DFT-r2SCAN gives Rh3In (space group P63/mmc) a dNN(Rh–Rh) of 2.72 Å and a dNN(Rh–In) of 2.78 Å. DFT-r2SCAN predicts that Fe3Al8 (space group C2/c) has a dNN(Fe–Al) of 2.34 Å. r2SCAN+rVV10 gives RaLaCl4 (space group C2/c) a dNN(La–Cl) of 2.99 Å and a dNN(Ra–Cl) of 3.21 Å. DFT-r2SCAN predicts that Au5In4Al (space group P1, No. 1) has a dNN(Au–Al) of 2.50 Å and a dNN(Au–In) of 2.79 Å.